DFT-PBE run on rock-salt lutetium monosulfide (Fm-3m, cubic) finished: electronic density of states near the Fermi level (within about 0.2 eV) = 0.424 states/eV per atom, mean Fermi velocity ⟨vF⟩ = 9.084 10⁵ m/s
TPSS run on Hf2TiNiSi4 (Pm, monoclinic), applied [100]–[010] shear of +5.4% finished: electronic density of states near the Fermi level (within about 0.2 eV) = 0.550 states/eV per atom
DFT-PBE run on La2Co2AlAs (P4mm, tetragonal) finished: electronic density of states near the Fermi level (within about 0.2 eV) = 0.651 states/eV per atom, spin polarization P close to the Fermi level = 24.46 %, largest atomic spin magnetic moment = 0.561 μ_B
DFT-PBE run on Ti3SiO4 (Imm2) finished: electronic density of states near the Fermi level (within about 0.2 eV) = 0.433 states/eV per atom
DFT-PBE run on L12 Ni3Fe (Pm-3m, cubic), biaxially strained by +1.2% in the (001) plane finished: electronic density of states near the Fermi level (within about 0.2 eV) = 0.736 states/eV per atom, mean Fermi velocity ⟨vF⟩ = 3.274 10⁵ m/s, spin polarization P close to the Fermi level = -59.75 %, largest atomic spin magnetic moment = 2.874 μ_B [experimental value: unstrained Fe0.25Ni0.75 (Pm-3m): ordered moment 3.1 μB (single crystal, for Fe, 300 K, atomically ordered, neutron scattering)]
r²SCAN+rVV10 run on In4C2Sn (R3m, rhombohedral) finished: electronic density of states near the Fermi level (within about 0.2 eV) = 0.278 states/eV per atom
DFT-PBE run on Mn3AgZn2 (Cmmm, orthorhombic) finished: electronic density of states near the Fermi level (within about 0.2 eV) = 0.897 states/eV per atom, spin polarization P close to the Fermi level = -60.79 %, largest atomic spin magnetic moment = 3.343 μ_B
r²SCAN+rVV10 run on TmFe2In (Fm-3m, cubic) finished: electronic density of states near the Fermi level (within about 0.2 eV) = 2.340 states/eV per atom, mean Fermi velocity ⟨vF⟩ = 1.285 10⁵ m/s, spin polarization P close to the Fermi level = -78.70 %, largest atomic spin magnetic moment = 2.949 μ_B
PBE+SOC run on ZrSnSe4, free-standing 2D crystal, at the lattice parameters of TiSnSe4 finished: electronic density of states near the Fermi level (within about 0.2 eV) = 0.207 states/eV per atom
optB86b-vdW run on TaNb3C4 (P-6m2), +2.4% biaxial strain in the (0001) plane finished: electronic density of states near the Fermi level (within about 0.2 eV) = 0.497 states/eV per atom
WC run on titanium aluminide (P4/nmm, tetragonal) finished: electronic density of states near the Fermi level (within about 0.2 eV) = 0.928 states/eV per atom, mean Fermi velocity ⟨vF⟩ = 2.650 10⁵ m/s
DFT (LDA) run on MoNiCu (P3m1, trigonal) finished: electronic density of states near the Fermi level (within about 0.2 eV) = 1.135 states/eV per atom, mean Fermi velocity ⟨vF⟩ = 3.716 10⁵ m/s
AM05 run on B2 ScAg (Pm-3m, cubic) finished: electronic density of states near the Fermi level (within about 0.2 eV) = 0.833 states/eV per atom, mean Fermi velocity ⟨vF⟩ = 4.475 10⁵ m/s, stiffness matrix element C12 = 80.52 GPa
PW91 run on WMoCuAl5 (P4/mmm, tetragonal), biaxially strained by -1.6% in the (001) plane (remark: doubtful) finished: electronic density of states near the Fermi level (within about 0.2 eV) = 0.127 states/eV per atom
DFT (LDA) run on Ta3As5 (Pmmm, orthorhombic), at a pressure of 8 GPa finished: electronic density of states near the Fermi level (within about 0.2 eV) = 0.521 states/eV per atom
DFT (LDA) run on Ag2CuSn (Pmn21, orthorhombic), biaxially strained by +0.8% in the (100) plane finished: electronic density of states near the Fermi level (within about 0.2 eV) = 0.272 states/eV per atom
DFT-PBEsol run on MoNiSi4 (R-3m, rhombohedral) (remark: doubtful) finished: electronic density of states near the Fermi level (within about 0.2 eV) = 0.254 states/eV per atom
DFT (LDA) run on Sn4C3Ge (P3m1, trigonal), biaxially strained by +1.5% in the (11-20) plane finished: electronic density of states near the Fermi level (within about 0.2 eV) = 0.275 states/eV per atom, elastic strain energy = 5.333 meV per atom, mean biaxial stress (tension positive) = 3.041 GPa
DFT-PBEsol run on BaAl2SnO6 (P4/mmm, tetragonal) (remark: doubtful) finished: electronic density of states near the Fermi level (within about 0.2 eV) = 0.156 states/eV per atom
rev-vdW-DF2 run on NiVN2Br2 (P-6m2, hexagonal), at the lattice parameters of FeVN2Br2 finished: electronic density of states near the Fermi level (within about 0.2 eV) = 0.845 states/eV per atom, spin polarization P close to the Fermi level = -13.69 %, largest atomic spin magnetic moment = 1.186 μ_B
DFT-PBEsol run on vanadium ditelluride, free-standing 2D crystal (remark: doubtful) finished: electronic density of states near the Fermi level (within about 0.2 eV) = 0.811 states/eV per atom, spin polarization P close to the Fermi level = -17.01 %
DFT-PBE run on CoAuCu2Sn4 (P3m1, trigonal) finished: electronic density of states near the Fermi level (within about 0.2 eV) = 0.439 states/eV per atom
DFT-PBEsol run on Nb3CN (R3m), on the lattice of Zr3CN finished: electronic density of states near the Fermi level (within about 0.2 eV) = 0.695 states/eV per atom, polarization-averaged intraband plasma energy = 4.758 eV, in-plane Drude plasma frequency = 4.608 eV, ωp ∥ c = 5.044 eV, mean ρ0 × λ over crystal directions = 9.126 10⁻¹⁶ Ω m², basal-plane ρλ = 9.578 10⁻¹⁶ Ω m²
DFT-PBEsol run on ZrCu2Au (Fm-3m, cubic) finished: electronic density of states near the Fermi level (within about 0.2 eV) = 0.510 states/eV per atom, mean Fermi velocity ⟨vF⟩ = 4.930 10⁵ m/s, G_Hill = 50.85 GPa, Young's modulus (Voigt–Reuss–Hill average) = 138.5 GPa, stiffness matrix element C11 = 191.9 GPa, stiffness matrix element C12 = 154.7 GPa
DFT-PBE run on copper germanide (P-6m2, hexagonal), (0001) plane strained biaxially by +1.5%, remaining dimensions unchanged finished: electronic density of states near the Fermi level (within about 0.2 eV) = 0.300 states/eV per atom, mean Fermi velocity ⟨vF⟩ = 9.836 10⁵ m/s, mean biaxial stress (tension positive) = 3.304 GPa
DFT-PBEsol run on GeHgSTe (P4/mmm, tetragonal) finished: electronic density of states near the Fermi level (within about 0.2 eV) = 0.263 states/eV per atom, G_Hill = 26.97 GPa, Young's modulus (Voigt–Reuss–Hill average) = 71.07 GPa, stiffness matrix element C11 = 118.8 GPa, stiffness matrix element C12 = 71.68 GPa, stiffness matrix element C13 = 25.25 GPa
DFT (r2SCAN) run on CuO (Fm-3m) finished: electronic density of states near the Fermi level (within about 0.2 eV) = 0.720 states/eV per atom, mean Fermi velocity ⟨vF⟩ = 4.694 10⁵ m/s, relative energy vs. the P42/mmc polymorph = 131.1 meV per atom
rSCAN run on WMoO2S2 (P-6m2, hexagonal), at a pressure of 4 GPa finished: electronic density of states near the Fermi level (within about 0.2 eV) = 0.113 states/eV per atom
SCAN run on Hf4Sn2CN (P-3m1, trigonal) finished: electronic density of states near the Fermi level (within about 0.2 eV) = 0.327 states/eV per atom
DFT-PBEsol run on K2CoNiF6 (P4/mmm, tetragonal) (remark: doubtful: the run may have ended in a false, metastable or unconverged electronic or spin state) finished: electronic density of states near the Fermi level (within about 0.2 eV) = 0.776 states/eV per atom, spin polarization P close to the Fermi level = -66.18 %, largest atomic spin magnetic moment = 2.617 μ_B
DFT-PBE run on WMo3SeTe7, free-standing 2D crystal finished: electronic density of states near the Fermi level (within about 0.2 eV) = 0.265 states/eV per atom
DFT-PBE run on AgAuO (P4/mmm, tetragonal) finished: electronic density of states near the Fermi level (within about 0.2 eV) = 0.238 states/eV per atom, mean Fermi velocity ⟨vF⟩ = 7.421 10⁵ m/s, stiffness matrix element C11 = 110.8 GPa, stiffness matrix element C12 = 119.5 GPa, stiffness matrix element C13 = 54.95 GPa, stiffness matrix element C33 = 190.2 GPa